When FeSbTe (P21/c) is calculated with r2SCAN, the shear elastic modulus is 63 GPa and the Young's modulus of elasticity is 145 GPa.

When the cesium iridium oxide CsIrO₄ (#88) is calculated with r2SCAN, the calculated min. direct gap is 1.12 eV.